DFT results

With transition-state theory on optB88-vdW//r2SCAN+rVV10, we obtain for the reaction Ru(chd)(CO)3 → Ru(chd)(CO)2* + CO (Ru(chd)(CO)3 = tricarbonyl(1,3-cyclohexadiene)ruthenium) at a full inhibitor layer of acetic acid (bound by AcOH + OH* → C2H3O2* + H2O; 0.7 per nm²) on methylated amorphous SiO2 with 2.8 × 10¹⁴ Si-CH3/cm² and 1.4 × 10¹⁴ OH/cm² (SiOCH model) (1.45 nm² supercell, gas pressure 10 Pa) (remark: not checked against measurements; an unconfirmed saddle; one patch of a glass that a learned potential made; the slab may have a lower form; with estimated vibrations) an Arrhenius activation energy Ea with the adsorbed state as initial state, T = 250 °C of 1.44 eV, a log10 of the rate constant from the adsorbed state in s⁻¹ at 250 °C of -0.1, a lg(k_rev/s⁻¹), T = 250 °C of 11.2 and a log10 of the fraction of impinging molecules that react at 250 °C of -11.9.
Calculations on the reaction Ru(dmbd)(CO)3 → RuC9H10O3(NH2)* (in which the surface's Si-N bond parts, with what it took from the surface in brackets; Ru(dmbd)(CO)3 = tricarbonyl(2,3-dimethylbutadiene)ruthenium) at a full inhibitor layer of acetic acid (bound by AcOH + NH2* → C2H3O2* + NH3; 4.3 per nm²) on amorphous Si3N4 with 4.3 NH2 and 4.3 NH per nm² (1.16 nm² cell, gas at 10 Pa) with transition-state theory on ωB97M-V//r2SCAN+rVV10 (remark: not checked against measurements; its edge-sharing tetrahedra may be unusually reactive; one patch of a glass that a learned potential made; the slab has a lower form; with estimated vibrations) yield an Arrhenius activation energy Ea with the adsorbed state as initial state, T = 250 °C of 1.75 eV, a log10 of the rate constant from the adsorbed state in s⁻¹ at 250 °C of -5.8, a lg(k_rev/s⁻¹), T = 250 °C of -1.8 and a log10 of the fraction of impinging molecules that react at 250 °C of -17.7.
Calculations on the reaction O-H* + SiH2Cl2 → O-SiH2Cl* + HCl on amorphous Al2O3 with 7.2 OH per nm² (1.11 nm² cell, gas at 10 Pa) with transition-state theory on optB88-vdW//r2SCAN+rVV10 (remark: r2SCAN+rVV10 missed its lab check on sticking probabilities; includes a surface proton's move; one patch of a glass that a learned potential made; other bonds change too; the saddle covers only part of the step; the slab has a lower form) yield an Arrhenius activation energy Ea with the adsorbed state as initial state, T = 250 °C of 0.19 eV and a log10 of the rate constant from the adsorbed state in s⁻¹ at 250 °C of 10.9.
With transition-state theory on optB88-vdW//r2SCAN+rVV10, we obtain for the reaction HfCp(NMe2)3 → C11H22HfN3* + H* (by C-H scission; HfCp(NMe2)3 = (cyclopentadienyl)tris(dimethylamido)hafnium) at a full inhibitor layer of bis(dimethylamino)dimethylsilane (bound by SiMe2(NMe2)2 → SiC6H17N2* + ½ H2; 1.9 per nm²), less one molecule per cell, on clean Ru(0001) (1.57 nm² supercell, gas pressure 10 Pa) (remark: not checked against measurements; with estimated vibrations) an Arrhenius activation energy Ea with the adsorbed state as initial state, T = 250 °C of 0.47 eV, a log10 of the rate constant from the adsorbed state in s⁻¹ at 250 °C of 8.6, a lg(k_rev/s⁻¹), T = 250 °C of 5.5 and a log10 of the fraction of impinging molecules that react at 250 °C of -0.1.